With rVV10, we obtain for TiMo2Se6 (P3m1) (-1% biaxial strain in the (0001) plane) a computed bandgap energy of 0.0 eV.